DFT results

Within a mean-field microkinetic model on optB88-vdW//rev-vdW-DF2 (worse than guessing on published processes), thermal Rh ALD on Rh(111) with [Rh(hfac)(CO)$_{2}$] as precursor and N$_{2}$H$_{4}$ as co-reactant (doses: 10 Pa for 2 s then 100 Pa for 10 s, with 5 s purges, hfac: hexafluoroacetylacetonate) (remark: this model missed its lab check; the model has no sink for the precursor's carbon, so any that stays limits growth; no sign that the precursor is stable) is found to have a highest temperature of the ALD window (scanned from 50 to 400 °C) of 400 °C.